| compound | space group | system | theory | remark | initial-state ΔBE(O 1s) vs. defect-free crystal (single atom at r = 3.8 Å from defect center) [eV] | initial-state ΔBE(O 1s) vs. defect-free crystal (single atom at r = 4.0 Å from defect center) [eV] | initial-state ΔBE(O 1s) vs. defect-free crystal (single atom at r = 4.2 Å from defect center) [eV] |
|---|---|---|---|---|---|---|---|
| alpha-quartz silica | P3_221, trigonal | sulfur–fluorine defect pair (SO–FO), q = -1 | r²SCAN | such values missed their lab check | -0.77 | -0.79 | -0.75 |